First-principles data

oxygen impurity at the CSL Σ3 (111)[1-10] symmetric tilt boundary in face-centred cubic aluminum, energetically preferred site, 0.83 nm² of boundary area per solute atom / r2SCAN meta-GGA / distance from the O solute to the nearest Al atom: 1.87 angstrom / O solute charge from Bader analysis: -1.93 e / Voronoi volume of the O solute: 10.2 Å³
oxygen atom in an interstitial hole at the Σ5 (210)[001] symmetric tilt coincidence-site-lattice boundary in CsCl-structure NiAl, energetically preferred site, 0.73 nm² of boundary area per solute atom / r2SCAN meta-GGA / distance from the O solute to the nearest Al atom: 1.87 angstrom / distance from the O solute to the nearest Ni atom: 2.47 angstrom / O solute charge from Bader analysis: -1.87 e / Voronoi volume of the O solute: 9.6 Å³